Calculated properties

Pb(OH)I (Pnma) was studied in r²SCAN, where its mean force-constant self-term for Pb equals 79 N/m, its mean force-constant self-term for O equals 334 N/m, its mean force-constant self-term for H equals 274 N/m and its mean force-constant self-term for I equals 32 N/m.

Ca$_{4}$AsPO (I4mm) was studied in r²SCAN, where its mean force-constant self-term for Ca equals 95 N/m, its mean force-constant self-term for As equals 81 N/m, its mean force-constant self-term for P equals 79 N/m and its mean force-constant self-term for O equals 141 N/m.

RbMnP (P4/nmm) was studied in r2SCAN+rVV10, where its mean force-constant self-term for Rb equals 41 N/m, its mean force-constant self-term for Mn equals 106 N/m and its mean force-constant self-term for P equals 110 N/m.

Ba$_{2}$H$_{3}$I (P$\bar{3}$m1) was studied in r²SCAN, where its mean force-constant self-term for Ba equals 75 N/m, its mean force-constant self-term for H equals 32 N/m and its mean force-constant self-term for I equals 36 N/m.